Computed values

La12MgIn3 (001) surface (#123), outermost layer 2 La, subsurface LaIn, 2 La, LaIn, 2 La and LaIn
functional: r2SCAN
electron work function: 3.23 eV